First-principles data

[RPBE//rev-vdW-DF2] the reaction SiH4* → SiH3* + H* on Mo(110) precovered with 8.0 O per nm², 1.12 nm² cell (remark: not checked against measurements; the layer rearranges into a higher form than its reference, and a lower one may exist; an adsorbed state may be short-lived; it may split as it lands): ΔEr (each adsorbed species calculated separately) = 0.24 eV